{"formula": "gaseous MgH(NEt2)", "case": "name: (diethylamido)hydridomagnesium", "xc": "ωB97M-V//ωB97X-D3(BJ)", "remark": "the ion is at best metastable", "proportion of Mg 3s character in the extra electron's orbital in the optimised anion structure [%]": 42, "proportion of H 1s character in the extra electron's orbital in the optimised anion structure [%]": 14, "fraction of the excess-electron orbital not spanned by the occupied free-atom shells at the anion equilibrium geometry [%]": 40, "excess-electron orbital RMS radius (optimised anion) [Å]": 2.6}